the Σ43 (335)[1-10] symmetric tilt grain boundary in fcc Au by r²SCAN + Landauer transport (remark: this method missed its lab check; a lower structure may exist) => specific resistance 0.200 fΩ m², mean electron reflection probability 14.6 %, Landauer conductance per area 0.7323 ×10¹⁵ S/m²
gas-phase reaction ZrF3(OH) → ZrF3 + OH by CCSD(T)//PBE0-D3(BJ) (remark: not checked against measurements) => bond dissociation enthalpy at 298 K 540.1 kJ/mol
interstitial C at the coincidence interface of B20 CoSi(001) with two sheets of graphene, solute density one per 0.77 nm², 4:15 coincidence cell, 15° rotation, graphene strained by 0.8% and -3% by r²SCAN+rVV10 (remark: the same calculation in r2SCAN missed its lab check; an idealized interface, with no sites tried inside the graphene; may not be fully relaxed; the host has moments that may be an artifact; the interface was relaxed in a higher electronic state) => Rice-Wang change in the work of separation per solute atom (negative if embrittling) (solute on the graphene fracture surface) 4.72 eV, change in the work of separation per area (solute on the graphene fracture surface) 0.99 J/m²
NTa (Fm3̄m), randomly located tantalum vacancy defects (V_Ta), defect-to-lattice-site ratio 2.9:100, corresponding to 6% of the tantalum positions by PBEsol (remark: the perfect host distorts too) => density 14.8 g/cm³, volume change from the perfect crystal with as many sites (uncertain by 0.5 points or more) -1.2 %